First-principles data

With DD-PBE0 on HSE06 geometries, we obtain for Mg_Si–F_O in low quartz (silicon(IV) oxide) (charge 0, spin 1/2, about C1 symmetry, nucleus: Mg with 3 O at 1.82 to 1.99 Å and 1 F at 1.95 Å, part of the defect, 1.99 Å from the atom with the most spin) (remark: HSE06, which gave the structure, may spread the hole too far) a ²⁵Mg quadrupolar coupling constant CQ of -24.9 MHz and a local spin population from Voronoi analysis of -0.003 electrons.
Calculations on V_Mg–N_O in rock-salt magnesium monoxide (charge -2, spin 1/2, about C4v symmetry, nucleus: Mg with 5 O at 2.05 to 2.18 Å and 1 N at 2.09 Å, 2.09 Å from the atom with the most spin, mean of 4 alike) with DD-PBE0 on HSE06 geometries yield a ²⁵Mg quadrupolar coupling constant CQ of -6.17 MHz and a local spin population from Voronoi analysis of -0.001 electrons.